Simulation summary

Crystal  System  Method  Remark  N 1s core-level shift (CLS) vs. N bonded to 2 C and Hf in gas-phase CpHf(NMe2)3, averaged over 3 such atoms [eV]  Initial state contribution to the N 1s XPS shift relative to N bonded to 2 C and Hf in HfCp(NMe2)3 vapour, mean of 3 such atoms [eV]  ΔBE_FS(N 1s) vs. N bonded to 2 C and Hf in gas-phase CpHf(NMe2)3, averaged over 3 such atoms [eV]
amorphous SiO2 surface with F at an areal density of 4.1 atoms/nm²  N atom (bonded to 2 C and Hf; N-C 1.45 to 1.46 Å, N-Hf 2.09 Å) of intact adsorbed HfCp(NMe2)3, at a coverage of 0.69/nm²  r²SCAN ΔSCF on r²SCAN+rVV10 geometries  not checked against measurements; one small patch, and a learned potential made the glass; the surface is metastable, as it has a lower form  0.43  0.97  -0.54